First-principles data

crystal	symmetry	functional	result
Ir$_3$S$_2$Te$_4$	#12	r2SCAN	mean separation ⟨d⟩ between sulfur and its 3 closest neighbors 2.453 angstrom
W$_3$S$_5$Te	#8	HSE06+D3	mean separation ⟨d⟩ between sulfur and its 3 closest neighbors 2.394 angstrom
ordered HfSe$_{1.75}$S$_{0.25}$	#6	r2SCAN+D3(BJ)	mean separation ⟨d⟩ between sulfur and its 3 closest neighbors 2.546 angstrom; mean separation ⟨d⟩ between selenium and its 3 closest neighbors 2.667 angstrom